First-principles data

transition-state theory on r2SCAN+rVV10 predicts that RuO4 adsorbed on a full inhibitor layer of bis(dimethylamino)dimethylsilane (bound by SiMe2(NMe2)2 + H* → SiC4H12N* + C2H7N; 0.7 per nm²) on methylated amorphous SiO2 with 2.8 × 10¹⁴ Si-CH3/cm² and 1.4 × 10¹⁴ OH/cm² (SiOCH model) (1.45 nm² supercell, gas pressure 10 Pa) (remark: not checked against measurements; one patch of a glass that a learned potential made; the slab may have a lower form; with estimated vibrations) has a log10 of the fractional coverage of physisorbed or chemisorbed intact molecules in equilibrium with the gas at 250 °C, not counting reactions of -6.8.